First-principles data

According to r2SCAN on HSE06 geometries, Os replacing Al in sapphire (Al2O3) (charge +1, spin 1, about C1 symmetry, nucleus: O with 3 Al at 1.90 to 2.07 Å and 1 Os at 1.98 Å, 1.98 Å from the atom with the most spin) (remark: not fully relaxed; in a test radical the isotropic part was over 25% off the all-electron value) has a ¹⁷O isotropic hyperfine coupling constant of -6.70 MHz and a ¹⁷O anisotropic hfi parameter (A∥ − a)/2 of 3.39 MHz. According to hybrid DFT (HSE06), Pt on Ga's site in β-Ga2O3 [C2/m] (charge 0, spin 1/2, on the Ga site with 6 O at a mean 2.00 Å, about C1 symmetry, nucleus: O with 2 Ga at 1.84 to 1.95 Å and 1 Pt at 2.02 Å, 2.02 Å from the atom with the most spin) has a ¹⁷O isotropic hyperfine coupling constant of -12.3 MHz, a ¹⁷O anisotropic hfi parameter (A∥ − a)/2 of -3.03 MHz, an e²qQ/h for ¹⁷O of 6.97 MHz, an EFG asymmetry parameter η of 0.52, a net unpaired spin inside the atomic Voronoi polyhedron of 0.015 electrons and a s contribution to the site's PAW-sphere spin magnetisation of 0.001 electrons. At the PBEsol on HSE06 geometries level, a pair made of Ca replacing Hf and N replacing O in baddeleyite-type HfO2 (charge -2, spin 1/2, on the O site with 4 Hf at a mean 2.20 Å, about C1 symmetry, nucleus: O with 3 Hf at 2.04 to 2.17 Å, 2.77 Å from the atom with the most spin) shows a ¹⁷O isotropic hyperfine coupling constant of -7.29 MHz, a ¹⁷O anisotropic hfi parameter (A∥ − a)/2 of -7.10 MHz, an e²qQ/h for ¹⁷O of -0.55 MHz and a net unpaired spin inside the atomic Voronoi polyhedron of 0.045 electrons. At the r2SCAN on HSE06 geometries level, Ba replacing Zr in monoclinic ZrO2 (charge -1, spin 1/2, about C1 symmetry, nucleus: O with 1 O at 2.05 Å and 4 Zr at 2.14 to 2.74 Å, with the most spin) (remark: this charge is never the stable one; in a test radical the isotropic part was over 25% off the all-electron value) shows a ¹⁷O isotropic hyperfine coupling constant of -109 MHz and a ¹⁷O anisotropic hfi parameter (A∥ − a)/2 of -81.5 MHz. At the r2SCAN on HSE06 geometries level, As replacing O in bixbyite In2O3 (charge +2, spin 1/2, about C1 symmetry, nucleus: O with 4 In at 2.12 to 2.25 Å, 2.95 Å from the atom with the most spin) (remark: this charge is never the stable one; in a test radical the isotropic part was over 25% off the all-electron value) shows a ¹⁷O isotropic hyperfine coupling constant of -19.4 MHz and a ¹⁷O anisotropic hfi parameter (A∥ − a)/2 of -9.90 MHz. According to PBEsol on HSE06 geometries, Hf replacing Ge in hexagonal GeO2 (charge +1, spin 1/2, about C1 symmetry, nucleus: O with 1 Ge at 1.85 Å and 1 Hf at 2.11 Å, with the most spin) has a ¹⁷O isotropic hyperfine coupling constant of -16.2 MHz, a ¹⁷O anisotropic hfi parameter (A∥ − a)/2 of -69.9 MHz, an e²qQ/h for ¹⁷O of -5.39 MHz and a net unpaired spin inside the atomic Voronoi polyhedron of 0.483 electrons. According to DD-PBE0 on HSE06 geometries, Li on Mg's site next to a vacancy of O in MgO [Fm-3m] (charge 0, spin 1/2, about C4v symmetry, nucleus: O with 5 Mg at 2.06 to 2.10 Å and 1 Li at 2.15 Å, 4.78 Å from the atom with the most spin, mean of 4 alike) has a ¹⁷O isotropic hyperfine coupling constant of -10.6 MHz, a ¹⁷O anisotropic hfi parameter (A∥ − a)/2 of -2.14 MHz, an e²qQ/h for ¹⁷O of -0.51 MHz and a net unpaired spin inside the atomic Voronoi polyhedron of 0.013 electrons. According to hybrid DFT (HSE06), Al on Zr's site next to W on Hf's site in HfZrO4 [Pc] (polar orthorhombic phase, Hf and Zr in alternate (001) planes, charge -2, spin 3/2, about C1 symmetry, nucleus: O with 1 Hf at 2.10 Å, 1 W at 2.10 Å and 1 Zr at 2.11 Å, 2.1 Å from the atom with the most spin) has a ¹⁷O isotropic hyperfine coupling constant of 1.95 MHz, a ¹⁷O anisotropic hfi parameter (A∥ − a)/2 of 1.40 MHz, a net unpaired spin inside the atomic Voronoi polyhedron of 0.088 electrons, a s contribution to the site's PAW-sphere spin magnetisation of -0.001 electrons and a p-orbital spin population in the atom's PAW sphere of 0.014 electrons. According to DD-PBE0 on HSE06 geometries, Sn replacing Hf in hafnon (HfSiO4) (charge +1, spin 1/2, about C1 symmetry, nucleus: O with 1 Si at 1.61 Å, 1 Sn at 2.22 Å and 1 Hf at 2.26 Å, 2.52 Å from the atom with the most spin) has a ¹⁷O isotropic hyperfine coupling constant of -3.36 MHz, a ¹⁷O anisotropic hfi parameter (A∥ − a)/2 of -8.25 MHz, an e²qQ/h for ¹⁷O of 4.70 MHz and a net unpaired spin inside the atomic Voronoi polyhedron of 0.046 electrons. According to PBEsol on HSE06 geometries, a pair made of S replacing O and Zr replacing Si in quartz (SiO2) [P3221] (charge +1, spin 1/2, about C1 symmetry, nucleus: O with 2 Si at 1.60 to 1.62 Å, 3.05 Å from the atom with the most spin, the higher in isotropic coupling's size of 2 such) has a ¹⁷O isotropic hyperfine coupling constant of -0.86 MHz, a ¹⁷O anisotropic hfi parameter (A∥ − a)/2 of -5.50 MHz, an e²qQ/h for ¹⁷O of -4.96 MHz and a net unpaired spin inside the atomic Voronoi polyhedron of 0.033 electrons. At the hybrid DFT (HSE06) level, a pair made of In replacing Sn and In replacing Sn in cassiterite (SnO2) (charge +1, spin 3/2, about C1 symmetry, nucleus: O with 2 Sn at 2.16 to 2.17 Å and 1 In at 2.29 Å, 2.93 Å from the atom with the most spin) (remark: a lower, rearranged state exists; a state with opposed spins is lower; the ground state is unsure) shows a ¹⁷O isotropic hyperfine coupling constant of -17.0 MHz, a ¹⁷O anisotropic hfi parameter (A∥ − a)/2 of -43.9 MHz, an e²qQ/h for ¹⁷O of -13.7 MHz, an EFG asymmetry parameter η of 0.26, a net unpaired spin inside the atomic Voronoi polyhedron of 0.902 electrons and a s contribution to the site's PAW-sphere spin magnetisation of 0.013 electrons. At the DD-PBE0 on HSE06 geometries level, Pt replacing Ti in rutile (TiO2) (charge +1, spin 1/2, about C1 symmetry, nucleus: O with 3 Ti at 1.92 to 2.05 Å, 2.77 Å from the atom with the most spin) shows a ¹⁷O isotropic hyperfine coupling constant of -1.40 MHz, a ¹⁷O anisotropic hfi parameter (A∥ − a)/2 of -2.65 MHz and a net unpaired spin inside the atomic Voronoi polyhedron of 0.015 electrons.